Computed values

compound; space group; system; measured; method; remark; result
orthorhombic W2TaCN2; Amm2, No. 38; -; -; HSE06; -; density of states within about 0.2 eV of the Fermi level 0.324 states/eV per atom
rhombohedral W2CSe2; R-3m, No. 166; -; -; HSE12s; -; density of states within about 0.2 eV of the Fermi level 0.260 states/eV per atom
orthorhombic Au2Cs3Br; Immm, No. 71; -; -; vdW-DF3-opt1; without LO-TO splitting; top optical phonon 88 cm⁻¹
tetragonal Cu2Au3V; P4/mmm, No. 123; -; -; HSE06; "not the ground state; doubtful"; computed band gap 0.00 eV
cubic TiZn6O8; Fm-3m, No. 225; uniaxially strained by +1.5% along [111]; -; HSE06; -; computed smallest direct gap 3.256 eV
tetragonal CaKSb; P4/nmm, No. 129; -; -; PBEsol; -; bulk modulus 20 GPa
bronze-phase TiO2; -; under +1.5% shear between [001] and [010]; "unstrained TiO2 (phase not stated): refractive index 2.71; unstrained TiO2 (rutile, P42/mnm): exciton binding energy 6 meV, or 0.006 eV"; HSE06+BSE; -; "binding energy of the lowest direct exciton 0.536 eV; energy of the lowest bright exciton 4.029 eV; refractive index at 589 nm with excitons 2.455"
cubic PbZr3Sr4O12; Im-3m, No. 229; lattice parameters set to Ba4Zr3PbO12 values; -; r2SCANh; -; computed smallest direct gap 3.776 eV
orthorhombic GaAgSTe; I212121, No. 24; -; -; r2SCAN; doubtful; hole mass (harmonic mean over directions) 0.585 m_e
tetragonal PbAl4Co5; P4/mmm, No. 123; -; -; PBEsol; -; volume 12.3 Å³ per atom
orthorhombic ZrGe; Cmcm, No. 63; +3% (001) biaxial strain; -; r2SCAN; -; "lattice constant a 3.944 Å; lattice constant b 10.45 Å; lattice constant c 3.775 Å; density 6.996 g/cm³; mean distance to the nearest neighbour 2.717 Å; shortest distance from Zr to its first shell of neighbours 2.788 Å"
rhombohedral WCsBr6; R-3m, No. 166; (0001)-plane biaxial strain: +4.5%, cell clamped out of plane; -; HSE06; doubtful: the average over energy may be far from the value at the Fermi level itself, and can even change the other way; density of states within about 0.2 eV of the Fermi level 0.664 states/eV per atom